Calculated properties

r2SCAN+rVV10 predicts that Fm-3m Rh₂P (100) grown on F-43m GaSb (100) has a d_min (film–substrate) of 2.41 Å and an interface dipole of 0.50 eV. r2SCAN+rVV10 gives Im-3m Cr (100) grown on Fm-3m VN (100) a d_min (film–substrate) of 1.95 Å and a Φ(Cr) − Φ(VN) of 0.02 eV.